Computed values

Compound & System & Method & Remark & Result \\
\hline
a-Al$_2$O$_3$ with an areal fluorine density of 7.2×10¹⁴ cm⁻² & ligand transfer F* + SiHCl(CH3)2 → Cl* + SiHF(CH3)2, which hands Cl to a top Al atom (originally bonded to 2 O and 2 F), 1.11 nm² supercell & RPBE//r2SCAN+rVV10 & not checked against measurements; one patch of a glass that a learned potential made; the surface is metastable, as it has a lower form & most strongly bound state energy found, relative to the isolated reactants -0.46 eV; energy change from the most tightly bound state found to the separated products 0.42 eV \\
amorphous HfF$_4$ (a-HfF$_4$) & ligand transfer F* + BBr3 → Br* + BFBr2, which hands Br to a top Hf atom (originally bonded to 6 F), 1.39 nm² supercell & RPBE//r2SCAN+rVV10 & not checked against measurements; one site of one small amorphous model & most strongly bound state energy found, relative to the isolated reactants -0.04 eV; energy change from the most tightly bound state found to the separated products -0.36 eV \\
(110) surface of MgF$_2$ & ligand transfer F* + SiHCl(CH3)2 → Cl* + SiHF(CH3)2, which hands Cl to a top Mg atom (originally bonded to 5 F), 1.58 nm² supercell & ωB97M-V//r2SCAN+rVV10 & not checked against measurements & most strongly bound state energy found, relative to the isolated reactants -1.32 eV \\
(0001) surface of LaF$_3$ & ligand transfer F* + HBr → Br* + HF, which hands Br to a top La atom (originally bonded to 9 F), 1.33 nm² supercell & RPBE//r2SCAN+rVV10 & not checked against measurements & most strongly bound state energy found, relative to the isolated reactants -0.35 eV; energy change from the most tightly bound state found to the separated products 0.39 eV \\
α-AlF3(01-12) at its fivefold site & ligand transfer F* + SiHCl(CH3)2 → Cl* + SiHF(CH3)2, which hands Cl to a top Al atom (originally bonded to 5 F), 1.92 nm² cell & HSE06-D3(BJ)//r2SCAN+rVV10 & not checked against measurements & most strongly bound state energy found, relative to the isolated reactants -1.64 eV \\
GaF$_3$(01-12), fivefold site & ligand transfer F* + AlCl3 → Cl* + AlFCl2, which hands Cl to a top Ga atom (originally bonded to 5 F), 2.01 nm² supercell & RPBE//r2SCAN+rVV10 & not checked against measurements & most strongly bound state energy found, relative to the isolated reactants -1.70 eV \\
fluorinated wz-ZnO(10-10), 11.9 F nm⁻² & ligand transfer F* + SiBr(CH3)3 → Br* + SiF(CH3)3, which hands Br to a top Zn atom (originally bonded to 4 F and 1 O), 1.34 nm² supercell & RPBE//r2SCAN+rVV10 & not checked against measurements; the surface is metastable, as it has a lower form & most strongly bound state energy found, relative to the isolated reactants -0.51 eV; energy change from the most tightly bound state found to the separated products -0.34 eV \\